Simulation summary

Task: estimate the sX-LDA result for Bi2Ge3O9 in P63/m, hexagonal.
Answer: theoretical widest gap in the density of states around EF 4.405 eV and theoretical energy gap between occupied and unoccupied states 4.405 eV

Q: What does PBEsol give for RhCu2Al4 in Cmmm, orthorhombic?
A: The DOS within ~0.4 eV of EF is 0.234 states/eV per atom.